orthorhombic Cd3 Se2 Te3 Zn2 [No. 44] | rev-vdW-DF2 | average electron effective mass 0.05 m_0